First-principles data

ωB97M-V//ωB97X-D3(BJ) gives gaseous InFI (name: fluoroiodoindium) a cation relaxation energy (E_relaxed − E_neutral geometry) of -0.90 eV and an energy change of the anion on relaxation from the neutral geometry of -0.58 eV.
ωB97M-V//ωB97X-D3(BJ) gives gaseous Sr(O2CH) (name: (formato)strontium) a cation relaxation energy (E_relaxed − E_neutral geometry) of -0.12 eV and an energy change of the anion on relaxation from the neutral geometry of -0.04 eV.